crystal; system; functional; CBM depth below vacuum [eV]
iron(III) chloride; free-standing 2D crystal; DFT (PBE); 6.56